Simulation summary

Formula & System & Theory & Calculated band gap [eV] \\
\hline
YRhZn & (10$\bar{1}$0)-cut slab, about 12 Å thick (on the ordered crystal's own axes), with Co for the outermost Rh & HISS+SOC & 0.00 \\